| formula | symmetry | functional | N_v at 300 K [cm^-3] | E(VB) − E(VB−1) in the spin channel of the valence-band maximum [eV] | energy spacing ΔE between the α- and β-spin valence-band tops [eV] |
|---|---|---|---|---|---|
| K2NiCl5 | I4mm | r²SCAN+U+rVV10 | 2.6e+20 | 0.00 | 0.13 |
| CsNa₂GdBr₆ | R3 | r²SCAN+rVV10 | 1e+21 | 0.00 | 0.02 |
| Nd₄V₅Si₄O₂₂ | P-1 | r²SCAN+U | 1.9e+20 | 0.00 | 2.35 |
| Mn₂Am₃Sb₃O₁₄ | R-3m | r²SCAN+U | 3e+20 | 0.00 | 1.50 |
| Fr2RbYbCl6 | Fm-3m | r²SCAN+rVV10 | 2.9e+20 | 0.00 | 0.16 |
| Cs₂Pu₃O₈(SeO₃)₂ | P-1 | r²SCAN | 2.6e+20 | 0.07 | 0.48 |
| Cs₂CoBr₂F₂ | C2/m | r²SCAN+U+rVV10 | 6.3e+20 | 0.43 | 0.21 |
| Ba₃La₇Cr₇Ti₃O₃₀ | P1 | r²SCAN+U | 7e+20 | 0.00 | 0.02 |